Simulation summary

[r²SCAN with the RPA's correction] Al2 Fe4 Ti1 W1 (space group #123), V_Fe (q = 0) defect: RPA-corrected iron vacancy formation energy = 1.69 eV